Simulation summary

UWB4 (Cmmm), +2% biaxial strain in the (001) plane
functional: PBEsol
maximum first-shell bond length around uranium: 3.172 angstrom
εzz (z normal to the (001) plane): -2.025 %

U2TlSe6 (Immm)
functional: PBEsol
maximum first-shell bond length around uranium: 2.889 angstrom